DFT results

Calculations on the H-S pair (interstitial H and S on Ru's site) in Ru [P63/mmc] (96-site supercell, 2.42 Å apart, sharing no host neighbours, H beside 5 Ru) with r2SCAN meta-GGA (remark: not checked against measurements) yield an E_bind (> 0 attractive, < 0 repulsive) of 0.255 eV.
Calculations on the interstitial N-N pair in ruthenium aluminide [Pm-3m] (isostructural with CsCl, 108 atomic sites per supercell) with PBEsol on rescaled r2SCAN geometries (remark: not checked against measurements) yield a maximum binding energy among the configurations examined (attraction positive) of -0.047 eV.
With r2SCAN meta-GGA, we obtain for the substitutional As-As pair on Si sites in nickel monosilicide [Pnma] (structure type: MnP, supercell: 96 sites, pair distance: 3.19 Å, site-to-site distance: 3.16 Å, shared host neighbors: 2) (remark: not checked against measurements) an E_bind (> 0 attractive, < 0 repulsive) of 0.027 eV.
Calculations on one Se atom on free-standing monolayer h-BN with a four-atom hole (one N and its three neighbours) whose 6 rim atoms are replaced by O with RPBE-D3(0) on r2SCAN+rVV10 geometries (remark: barely checked against measurements; a site away from the opening is lower) yield a BE at the most stable site (vs. gas-phase atom, positive if bound) of 0.22 eV and an energy of the deepest site relative to adsorption on the pristine sheet of 0.18 eV.
With RPBE on rescaled r2SCAN geometries, we obtain for the defect pair formed by two off-centre F-on-Mo substitutionals in molybdenum [Im-3m] (108 sites, pair separation 2.20 Å, site-to-site distance 2.73 Å, zero shared host neighbours, each F 3-fold coordinated by Mo) (remark: the same calculation in r2SCAN missed its lab check on indium's pairs in Cu and Ag; may include binding to the vacancy beside F; the interaction reaches far, so further shells and periodic images may matter) an E_bind (> 0 attractive, < 0 repulsive) of 1.434 eV.
Calculations on the Ir_Cu-N_i pair in copper [Fm-3m] (108-site supercell, pair separation 3.16 Å, 3 common host neighbors, N coordinated by 6 Cu) with PBEsol on rescaled r2SCAN geometries (remark: not checked against measurements) yield an E_bind (> 0 attractive, < 0 repulsive) of -0.144 eV.
Calculations on single Cs atom on Se-deficient freestanding monolayer 1H-WSe2, two neighbouring Se atoms removed from the top surface with RPBE on r2SCAN+rVV10 geometries (remark: the same calculation in r2SCAN+rVV10 missed its lab check) yield a binding strength at the deepest site, measured from the isolated atom (positive if bound) of 1.83 eV, a transition-state energy for penetration relative to the free atom of 8.37 eV, an energy of the lowest-energy site referenced to the adatom on the pristine sheet of -1.21 eV and a saddle-point energy for permeation through the sheet, relative to an adatom on the pristine sheet of 8.99 eV.
Calculations on Al (single atom) / free-standing pristine 1L 1T-PtSe2 with HSE06+rVV10 on r2SCAN+rVV10 geometries (remark: the same calculation in r2SCAN+rVV10 missed its lab check; may not be converged; at its deepest site the atom has taken the place of one Pt, which it pushed off) yield a binding strength at the deepest site, measured from the isolated atom (positive if bound) of 4.07 eV.
Calculations on one H atom on free-standing graphene with a 21.8° tilt boundary of pentagons and heptagons with r2SCAN+rVV10 (remark: barely checked against measurements) yield a BE at the most stable site (vs. gas-phase atom, positive if bound) of 1.63 eV, an E(adsorbed) − E(sheet) − ½E(H2), deepest site of 0.69 eV and an energy of the deepest site relative to adsorption on the pristine sheet of -0.78 eV.
Calculations on the Ti-N pair (Ti on Co's site and interstitial N) in Co [Fm-3m] (108-site supercell) with PBEsol on rescaled r2SCAN geometries (remark: not checked against measurements) yield a maximum binding energy among the configurations examined (attraction positive) of 0.113 eV.
With RPBE on rescaled r2SCAN geometries, we obtain for Ru on one Al site paired with F displaced from the center of a second, vacant Al site in aluminum [Fm-3m] (108-site supercell, pair separation 3.44 Å, lattice-site separation 4.88 Å, 2 common host neighbors, F coordinated by 3 Al) (remark: the same calculation in r2SCAN missed its lab check on indium's pairs in Cu and Ag; may include binding to the vacancy beside F; may not be converged with the k-mesh) an E_bind (> 0 attractive, < 0 repulsive) of 0.076 eV.
With rev-vdW-DF2 on r2SCAN+rVV10 geometries, we obtain for Na adatom on free-standing 1H-phase MoS2 monolayer under 4% biaxial tension with a top-face and a bottom-face S vacancy placed as close as possible (remark: the same calculation in r2SCAN+rVV10 missed its lab check) a binding strength at the deepest site, measured from the isolated atom (positive if bound) of 2.36 eV and an energy of the lowest-energy site referenced to the adatom on the pristine sheet of -0.57 eV.
With rev-vdW-DF2 on r2SCAN+rVV10 geometries, we obtain for 1H-MoTe2 monolayer, free-standing, with one top-side Te point vacancy and one Zn atom (remark: the same calculation in r2SCAN+rVV10 missed its lab check) a binding strength at the deepest site, measured from the isolated atom (positive if bound) of 1.24 eV, a transition-state energy for penetration relative to the free atom of 1.53 eV, an energy of the lowest-energy site referenced to the adatom on the pristine sheet of -1.10 eV and a saddle-point energy for permeation through the sheet, relative to an adatom on the pristine sheet of 1.67 eV.
Calculations on off-center O_Ir paired with off-center S_Ir in iridium [Fm-3m] (108-site cell, pair separation 2.73 Å (lattice sites 2.72 Å apart), no host neighbours in common, CN(O–Ir) = 3, CN(S–Ir) = 3) with RPBE on rescaled r2SCAN geometries (remark: the same calculation in r2SCAN missed its lab check on indium's pairs in Cu and Ag; may include binding to the vacancies beside the guests) yield an E_bind (> 0 attractive, < 0 repulsive) of 0.756 eV.
With r2SCAN+rVV10, we obtain for Ta (single atom) / free-standing pristine 1L 1T-SnS2 (remark: this method missed its lab check; a lower state that displaces an atom of the sheet isn't counted) a binding strength at the deepest site, measured from the isolated atom (positive if bound) of 7.06 eV and an energy at the most stable site relative to bulk Ta of 1.25 eV.
Calculations on one F atom on free-standing graphene with one divacancy (V2) with RPBE-D3(0) on r2SCAN+rVV10 geometries (remark: barely checked against measurements) yield a BE at the most stable site (vs. gas-phase atom, positive if bound) of 2.55 eV, an E(adsorbed) − E(sheet) − ½E(F2), deepest site of -1.57 eV and an energy of the deepest site relative to adsorption on the pristine sheet of -1.01 eV.
Calculations on the Mn_Cu-N_i pair in copper dialuminide [I4/mcm] (θ structure, 96-site cell, d = 2.98 Å, 2 host atoms neighbouring both, N with 4 Al neighbours) with PBEsol on rescaled r2SCAN geometries (remark: not checked against measurements; the functionals find different magnetic states; may not be converged with the k-mesh) yield an E_bind (> 0 attractive, < 0 repulsive) of -0.136 eV.
With r2SCAN+rVV10, we obtain for one Cd atom on free-standing monolayer InSe with one Se vacancy in the upper face (remark: this method missed its lab check; a lower state that displaces an atom of the sheet isn't counted) a binding strength at the deepest site, measured from the isolated atom (positive if bound) of 0.34 eV, an energy at the most stable site relative to bulk Cd of 0.99 eV and an energy of the lowest-energy site referenced to the adatom on the pristine sheet of -0.14 eV.
Calculations on one Nb atom on free-standing monolayer 1H-MoTe2 with O in place of one Te of the upper face with HSE06+rVV10 on r2SCAN+rVV10 geometries (remark: the same calculation in r2SCAN+rVV10 missed its lab check) yield a binding strength at the deepest site, measured from the isolated atom (positive if bound) of 6.06 eV and an energy of the lowest-energy site referenced to the adatom on the pristine sheet of -3.75 eV.
With HSE06-D3(BJ) on r2SCAN+rVV10 geometries, we obtain for B/1H-MoS2 (one B atom, pristine free-standing monolayer) (remark: barely checked against measurements) a BE at the most stable site (vs. gas-phase atom, positive if bound) of 2.95 eV.
Calculations on a lone F atom on freestanding monolayer h-BN hosting a 21.8° tilt boundary of 5–7 rings with homonuclear B–B bonds (the relaxed defect's faces differ, one named the top side) with RPBE-D3(0) on r2SCAN+rVV10 geometries (remark: barely checked against measurements) yield a BE at the most stable site (vs. gas-phase atom, positive if bound) of 3.23 eV, an E(adsorbed) − E(sheet) − ½E(F2), deepest site of -2.25 eV and an energy of the deepest site relative to adsorption on the pristine sheet of -1.43 eV.
Calculations on one Pb atom on substrate-free monolayer 1H-MoTe2 with one vacant Mo site with r2SCAN+rVV10 (remark: this method missed its lab check) yield a binding strength at the deepest site, measured from the isolated atom (positive if bound) of 3.27 eV, a transition-state energy for penetration relative to the free atom of -1.62 eV, an energy at the most stable site relative to bulk Pb of -0.17 eV, an energy at the through-sheet saddle point with respect to bulk lead of 1.49 eV, an energy of the lowest-energy site referenced to the adatom on the pristine sheet of -2.14 eV and a saddle-point energy for permeation through the sheet, relative to an adatom on the pristine sheet of -0.48 eV.
Calculations on Cs adatom on a free-standing 1T-HfSe2 monolayer with a nearest-neighbour Se divacancy across the layer, one vacancy in the top and one in the bottom face with r2SCAN+rVV10 (remark: this method missed its lab check; the empty opening is metastable) yield a binding strength at the deepest site, measured from the isolated atom (positive if bound) of 2.76 eV, a transition-state energy for penetration relative to the free atom of 0.37 eV, an energy at the most stable site relative to bulk Cs of -1.98 eV, an energy at the through-sheet saddle point with respect to bulk cesium of 1.15 eV, an energy of the lowest-energy site referenced to the adatom on the pristine sheet of 0.11 eV and a saddle-point energy for permeation through the sheet, relative to an adatom on the pristine sheet of 3.24 eV.
Calculations on single Re atom on S-deficient freestanding monolayer 1H-WS2, two neighbouring S atoms removed from the top surface with rev-vdW-DF2 on r2SCAN+rVV10 geometries (remark: the same calculation in r2SCAN+rVV10 missed its lab check) yield a binding strength at the deepest site, measured from the isolated atom (positive if bound) of 4.80 eV, a transition-state energy for penetration relative to the free atom of -1.40 eV, an energy of the lowest-energy site referenced to the adatom on the pristine sheet of -3.45 eV and a saddle-point energy for permeation through the sheet, relative to an adatom on the pristine sheet of -0.05 eV.